- hexagonal NbCu2 (P6_3/mmc), neutral Cu on the Nb site, 36-atom cell, Cu-rich: r2SCAN formation enthalpy 0.2 eV
- Rh2Pt3 (I4/mmm), neutral Pt vacancy (next to 4 Pt and 8 Rh), 45-atom cell, Rh-rich: r2SCAN formation enthalpy 1.1 eV
- cubic SrMoF6 (Fm-3m), neutral Mo vacancy defect, 32-atom cell, from the pure elements: r2SCAN (remark: doubtful: the run may have ended in a false, metastable or unconverged electronic or spin state) formation enthalpy 14.4 eV
- orthorhombic CsLaCdTe3 (Cmcm), neutral Te vacancy defect (5-fold site), 36-atom cell, from the pure elements: PBEsol formation enthalpy 2.2 eV
- Nb4NiP (P4/mcc), neutral P-on-Ni antisite, 24-atom cell, from the pure elements: HSE06 (remark: doubtful: it includes the strain energy of another functional's geometry) formation enthalpy -2.8 eV
- monoclinic Pb4SnS4Se (C2/m), neutral Pb vacancy defect (next to 6 S), 30-atom cell, from the pure elements: HSE06 (remark: doubtful: it includes the strain energy of another functional's geometry) formation enthalpy 1.9 eV
- tetragonal CaY3Si8 (P-4m2), neutral Si vacancy defect (site 3 of 4), 24-atom cell, from the pure elements: PBEsol formation enthalpy -0.7 eV
- Sb4O5Br2 (P21/c), neutral H interstitial, 44-atom cell, from the pure elements: PET-OMat-S (machine-learned potential) formation enthalpy 0.2 eV